DFT results

We ran r2SCAN on B$_4$P$_2$AsSb [P$\bar{4}$m2] and found that its density ρ is 4.601 g/cm³, its average nearest-neighbor distance ⟨d$_{NN}$⟩ is 2.036 angstrom, its lattice parameter a is 3.368 angstrom, its unit-cell parameter c is 9.602 angstrom and its average nearest-neighbor distance at the 4-coordinate B site is 2.071 angstrom.

We ran r2SCAN on CdGaF6 [R-3] (remark: doubtful) and found that its density ρ is 4.696 g/cm³, its average nearest-neighbor distance ⟨d$_{NN}$⟩ is 1.918 angstrom, its lattice parameter a is 5.082 angstrom, its unit-cell parameter c is 14.04 angstrom and its average nearest-neighbor distance at the 6-coordinate Ga site is 1.884 angstrom.

We ran r2SCAN on InCsCl$_3$ [R$\bar{3}$] and found that its density ρ is 3.524 g/cm³, its average nearest-neighbor distance ⟨d$_{NN}$⟩ is 2.806 angstrom, its lattice parameter a is 7.858 angstrom, its unit-cell parameter c is 18.72 angstrom and its average bond length from Cs to its 6 closest atoms is 3.735 angstrom.

When Y$_2$SiSe [P4/mmm] is calculated with r2SCAN, the density ρ is 4.828 g/cm³, the average nearest-neighbor distance ⟨d$_{NN}$⟩ is 2.896 angstrom, the lattice parameter a is 4.113 angstrom, the unit-cell parameter c is 5.792 angstrom and the average nearest-neighbor distance at the 6-coordinate Y site is 2.904 angstrom.

When BiGaSSe$_3$ [P1] is calculated with PBEsol, the density ρ is 5.108 g/cm³, the average nearest-neighbor distance ⟨d$_{NN}$⟩ is 2.369 angstrom, the lattice parameter a is 5.002 angstrom, the length of lattice vector b is 5.862 angstrom, the unit-cell parameter c is 6.699 angstrom and the average nearest-neighbor distance at the 4-coordinate Bi site is 2.814 angstrom.

We ran r2SCAN on bixbyite In$_2$O$_3$ ((001) plane strained biaxially by +2.4%) and found that its density ρ is 6.879 g/cm³, its average nearest-neighbor distance ⟨d$_{NN}$⟩ is 2.156 angstrom, its minimum distance from In to its nearest neighbors is 2.150 angstrom, its first-shell In bond distance (max.) is 2.248 angstrom and its strain along the (001) plane normal is -2.428 %. Experiment gives unstrained In2O3 (bixbyite, Ia-3) a density of 7.17 g/cm³ (theoretical (X-ray) density).

We ran HSE06 on ordered Cs$_{0.5}$Na$_{0.5}$I [P4/nmm] and found that its density ρ is 3.455 g/cm³, its average nearest-neighbor distance ⟨d$_{NN}$⟩ is 3.235 angstrom, its lattice parameter a is 5.892 angstrom, its unit-cell parameter c is 11.34 angstrom and its average nearest-neighbor distance at the 5-coordinate Na site is 3.093 angstrom.

When ordered AgCdI$_{1.5}$Cl$_{1.5}$ [Cm] is calculated with PBEsol, the density ρ is 5.285 g/cm³, the average nearest-neighbor distance ⟨d$_{NN}$⟩ is 2.659 angstrom, the lattice parameter a is 17.55 angstrom, the length of lattice vector b is 4.187 angstrom, the unit-cell parameter c is 8.042 angstrom and the lattice angle β of the conventional cell is 99.51 deg.

We ran HSE06 on ZnGeSe$_3$ [R$\bar{3}$] and found that its density ρ is 5.160 g/cm³, its average nearest-neighbor distance ⟨d$_{NN}$⟩ is 2.423 angstrom, its lattice parameter a is 6.442 angstrom, its unit-cell parameter c is 20.14 angstrom and its average nearest-neighbor distance at the 3-coordinate Se site is 2.499 angstrom.

We ran r2SCAN on NiPdZn$_2$ [P4/mmm] and found that its density ρ is 9.572 g/cm³, its average nearest-neighbor distance ⟨d$_{NN}$⟩ is 2.572 angstrom, its lattice parameter a is 3.936 angstrom, its unit-cell parameter c is 3.313 angstrom and its average nearest-neighbor distance at the 12-coordinate Zn site is 2.643 angstrom.

When AgCu$_2$Ni$_9$ [C2/m] is calculated with r2SCAN, the density ρ is 9.407 g/cm³, the average nearest-neighbor distance ⟨d$_{NN}$⟩ is 2.448 angstrom, the lattice parameter a is 4.349 angstrom, the length of lattice vector b is 7.533 angstrom, the unit-cell parameter c is 8.351 angstrom and the lattice angle β of the conventional cell is 100.0 deg.

When ordered In$_{0.75}$Al$_{0.25}$Sb$_{0.625}$As$_{0.375}$ [Cm] is calculated with r2SCAN, the density ρ is 5.274 g/cm³, the average nearest-neighbor distance ⟨d$_{NN}$⟩ is 2.651 angstrom, the lattice parameter a is 14.68 angstrom, the length of lattice vector b is 4.454 angstrom, the unit-cell parameter c is 15.41 angstrom and the lattice angle β of the conventional cell is 99.85 deg.

We ran r2SCAN on Mg4CuSi [I422] and found that its density ρ is 2.846 g/cm³, its average nearest-neighbor distance ⟨d$_{NN}$⟩ is 2.696 angstrom and its average nearest-neighbor distance at the 10-coordinate Si site is 2.732 angstrom.

We ran r2SCAN on Pt2CdCu [P4mm] and found that its density ρ is 15.41 g/cm³, its average nearest-neighbor distance ⟨d$_{NN}$⟩ is 2.702 angstrom, its lattice parameter a is 2.836 angstrom, its unit-cell parameter c is 7.583 angstrom and its average nearest-neighbor distance at the 12-coordinate Cd site is 2.818 angstrom.

When TaRu5 [Cmmm] is calculated with r2SCAN, the density ρ is 13.32 g/cm³, the average nearest-neighbor distance ⟨d$_{NN}$⟩ is 2.639 angstrom, the lattice parameter a is 3.824 angstrom, the length of lattice vector b is 11.76 angstrom, the unit-cell parameter c is 3.807 angstrom and the average nearest-neighbor distance at the 12-coordinate Ru site is 2.715 angstrom.

When ZnCd3S2Se2 [Cm] is calculated with HSE06, the density ρ is 5.046 g/cm³, the average nearest-neighbor distance ⟨d$_{NN}$⟩ is 2.494 angstrom, the lattice parameter a is 15.35 angstrom, the length of lattice vector b is 4.180 angstrom, the unit-cell parameter c is 7.231 angstrom and the lattice angle β of the conventional cell is 117.6 deg.